DFT results

In3Ga2AsSb4 (R3m), (11-20)-oriented surface, slab thickness = 9.0 Å | PBE | CBM depth below vacuum: 3.89 eV
K2MnTe2 (Ibam) | LDA+U | highest spin magnetic moment among all atomic sites: 4.436 μ_B
Ba2Mn2OSe2F2 (I4/mmm), (100)-oriented surface, slab thickness = 8.5 Å | PBEsol | magnetic moment: 0.91 Bohr magnetons per atom
GeSi4C (P3m1), neutral Si monovacancy (VSi) (site 3 of 4), 24-atom supercell, referenced to the pure elements | r2SCAN+rVV10 (remark: doubtful: it includes the strain energy of another functional's geometry) | defect formation enthalpy ΔH_f: 2.65 eV